crystal & case & method & remark & result \\
\hline
an O vacancy with added S near the interface of amorphous Al2O3 on amorphous InGaZnO4 & 0.7 Å into the amorphous InGaZnO4 from interface 2 & r2SCAN & one site in one model; one charge is only metastable; the glass itself may hold the carrier; the passivant doesn't stay bonded at the defect; includes a wider rearrangement of the stack; an unsure charge correction; its depth differs with its charge; the same calculation in HSE06 missed its lab check & transition level above valence band of amorphous InGaZnO4 (+6/+5) 2.39 eV \\
an O vacancy with added N near the interface of amorphous SiO2 on amorphous InGaZnO4 & 3.1 Å into the amorphous InGaZnO4 from interface 2 & TASK & one site in one model; a metastable level in HSE06; the same calculation in HSE06 missed its lab check & transition level above valence band of amorphous InGaZnO4 (0/-1) 1.02 eV \\